| Formula | Space group | Case | Theory | Remark | Result |
|---|---|---|---|---|---|
| aluminum antimonide (AlSb) | F-43m, #216 | S_Sb at the Sb core of the 30° Shockley partial dislocation, Burgers vector 1/6⟨112⟩, line along ⟨110⟩, glide plane (111), core structure: glide set, with its core atoms paired along the line, one defect per 17.5 Å of line | r2SCAN meta-GGA | - | distance from S to its nearest atom (at the core, charge -1) 2.34 Å; Löwdin charge of S (at the core, charge -1) -0.34 e; distance of its best site from the core's centre (charge -1) 1.1 Å; excess Voronoi volume of its best site in the clean core (charge -1) 8.3 % |
| C | Fd-3m, #227 | S substituting for C at the Lomer dislocation, Burgers vector 1/2⟨110⟩, line along ⟨110⟩, glide plane (001), core structure: 5/7 ring, one defect per 10.1 Å of line | r2SCAN meta-GGA | the crystal between the cell's cores is strongly sheared | distance from S to its nearest atom (in the bulk, charge +1) 1.68 Å; Löwdin charge of S (in the bulk, charge +1) 1.29 e; Hirshfeld moment of S (in the bulk, charge +1) 0.34 μB |